Calculated properties

Formula & Space group & Theory & Result \\
\hline
Ga5P4Sb & R3m & r2SCAN meta-GGA & V/N 21.8 Å³/atom \\
Ga3Bi3Te4Se2 & P-1 & r2SCAN meta-GGA & maximum phonon frequency at Γ (simulation cell) 122.4 cm^-1; GaBiTe2–GaBiSe2 mixing energy (R-3m endmembers as reference) 13.12 meV/atom \\
monoclinic Pb6S5Te & #12 & r2SCAN meta-GGA & theoretical minimum direct band gap 0.723 eV \\
triclinic Zn4CdMgSe4STe & #1 & HSE06 hybrid DFT & theoretical band gap 2.48 eV \\